First-principles data

With LAK, we obtain for Ti4AlSn in P-6m2 an E_form of -0.3 eV/atom.

Calculations on V2PtPdGa2 in P-6m2 with OFR2 (remark: not the ground state; doubtful) yield an E_form of -0.4 eV/atom.

With SevenNet-l3i5 (machine-learned potential), we obtain for trigonal V2IrNi2Si4 in P3m1 (+2% uniaxial deformation along [0001]) a cell volume per atom of 14 Å³/atom.

With DFT-LDA, we obtain for trigonal PbZn7O8 in P3m1 an electron band mass of 0.63 m₀.